Calculated properties

Compound  System  Theory  Remark  Median permeation barrier over 5 cells (highest point on the lowest-barrier path through the glass, relative to the free gas) [eV]
a-TiSi2O6  one He atom  r²SCAN on r²SCAN+rVV10 geometries  not checked against measurements; a learned potential made the glass  0.30